Computed values

crystal; symmetry; case; method; result
BaSiF6 (11-20); R-3m, No. 166; thickness t = 3.6 Å; HSE06; surface energy 0.28 J/m2
LaPtSn2; P21/m; K substituting for La (15-fold site), 1 in 8; PBEsol; density of states within about 0.4 eV of the Fermi level 0.383 states/eV per atom
TaMnNi5Rh; Pmmm, No. 47; -; r2SCAN; "density of states within about 0.4 eV of the Fermi level 0.598 states/eV per atom; spin polarisation near the Fermi level -23.62 %; largest spin moment on one atom 3.817 μB; energy of mixing from TaMnRh6 and TaMnNi6 in the P4/mmm structure -2.242 meV/atom"
ordered Mg0.25Cd0.25Zn0.5Se; P3m1, No. 156; -; DD-r²SCANH; "calculated widest gap near the Fermi level 2.626 eV; calculated gap between filled and empty levels 2.626 eV"
RbPdF6; R-3m; (11-20) surface, 3.9 Å film; HSE03; work function 9.79 eV
TiRhCu2; P4/mmm; neutral Cu vacancy, 32-atom cell; PBEsol; density of states within about 0.4 eV of the Fermi level 0.857 states/eV per atom
TiSiO4 (001); P-42_1m, No. 113; thickness t = 5.7 Å; PBEsol; electron affinity 4.90 eV
RbPdCuF5; Imma, No. 74; neutral Pd on the Cu site (Pd_Cu), 32 atoms/cell; r2SCAN; "mean outward shift of the defect site's first shell of neighbours 0.127 Å; largest shift of a host atom 0.237 Å"